Computed values

We ran DFT (PBE) on yttrium scandium gallium nitride (YSc2GaN4) in No. 119 and found that its volume is 12 Å³/atom.
We ran HSE03 on Sb substituting for Si (Sb_Si) (site 4 of 5) in TiSiC2 in No. 8 (Sb doping level: 10%) and found that its calculated widest gap near the Fermi level is 1.084 eV, its calculated gap between filled and empty levels is 0.154 eV, its net spin moment of the cell is 1 μB and its largest spin moment on one atom is 0.125 μB.